Calculated properties

crystal	space group	system	theory	remark	result
hexagonal Ti2AlN	P63/mmc	migration of the Ir interstitial	PBEsol on r²SCAN geometries	not checked against measurements	activation energy for migration within the (001) plane 0.31 eV; upper bound on the barrier to 3D long-range migration, Em 9.06 eV; transition-state solution energy of Ir, highest saddle, vs. elemental bulk Ir 1.27 eV
(110) surface of CuCl	-	reaction Cu* + NH3(g) → Cu(NH3)* at a top Cu atom (originally bonded to 3 Cl), in-plane supercell area: 1.60 nm2	RPBE//r²SCAN+rVV10	not checked against measurements; the whole slab distorted, so it may not be the real surface	reaction energy of the ligand's uptake -0.49 eV
cubic AuAl2	Fm-3m	point defect Y_{Al}	r2SCAN	not checked against measurements; may not be converged with the cell's size	solution energy of Y relative to bulk Y and bulk Al 0.50 eV
tetragonal Al2SbAs	P-4m2	point defect Na_{i}, alloy with an ordered atomic arrangement	HSE06 + a hydrogenic model with r²SCAN's band mass	a lower state may be missing; spin-orbit coupling matters here, and is left out; this method missed its lab check	transition level ε(+1/0) measured from the VBM 1.32 eV; transition level ε(+1/0) measured down from the CBM 0.02 eV
heavily phosphorus-doped ZnSe (F-43m, 1.4×10²¹ dopant atoms/cm³ on 6.25% of the selenium sites)	-	regularly spaced neutral dopants, constrained to the pristine r2SCAN cell, no SO coupling	r2SCAN	not checked against measurements	calculated undoped host band gap 1.850 eV
interstitial B atom at the Σ5 (310)[001] symmetric tilt boundary of fluorite-structured CoSi2	-	A = 0.89 nm² per solute	r2SCAN	not checked against measurements; it's nearly two separate defects in one place	segregation energy from its most stable form, which pushes one Co off its site into an interstice, in bulk CoSi2 (negative if bound) (most stable site) -1.08 eV
2H-MoS2 (space group P63/mmc) with As replacing 1.56% of the S atoms (5.8×10²⁰ cm⁻³)	-	non-SOC calculation, bulk layered phase, ordered array of charge-neutral dopants, undoped lattice constants from r2SCAN+rVV10	HSE06 on r²SCAN+rVV10 geometries	not checked against measurements	energy of the conduction valley at K relative to the valley between Γ and K (undoped host) -0.001 eV; change on doping in the energy of the conduction valley at K relative to the valley between Γ and K 0.018 eV
cubic BN	-	O_{N}–Si_{B} complex, ground-state structure at each charge state q	DD-r²SCAN	the pair may not be bound; not checked against measurements	transition level ε(+2/0) measured from the VBM 4.44 eV; pressure coefficient of the (+2/0) transition level relative to the valence band maximum 4 meV/GPa; pressure coefficient of EC − ε(+2/0) 0 meV/GPa
Cu(111) (clean)	-	band of the up-and-down vibration of H bonded to three Cu (one mode per cell) at the reacting site after the step aniline → NHPh* + H* (aniline dissociates at a bond to H), slab model with a cell area of 0.9 nm²	PBEsol	not checked against measurements; the product may have lower forms	per-cell infrared absorption intensity for light polarized normal to the surface 0.8 km/mol
amorphous Ga-Zn oxide (Ga:Zn = 1:2)	-	O atom (bonded to 1 Ga and 2 Zn; 1.52 Å from the defect) at interstitial H (charge +1; as a hydroxyl; nearest metals Ga at 2.2 Å, Ga at 2.4 Å, Zn at 2.5 Å, Zn at 2.7 Å and Zn at 2.9 Å)	HSE06 on r²SCAN geometries	such values missed their lab check; a learned potential made the glass	¹⁷O C_Q -4.00 MHz
VCl4 + HI → VCl3I + HCl (gas-phase protonolysis)	-	-	CCSD(T)//ωB97X-D3(BJ)	the same calculation in ωB97M-V missed its lab check on activation energies; its basis overbinds saddles with such heavy atoms, so the barrier is probably too low	activation enthalpy at 298 K relative to the separated reactants on the doublet surface 65.8 kJ/mol
dissociation step *CH3C → *CH3 + *C on the Al-terminated (10-11) facet of Ni2Al3	-	-	r²SCAN+rVV10//rev-vdW-DF2	not checked against measurements	ΔE_rxn (species adsorbed separately) -0.14 eV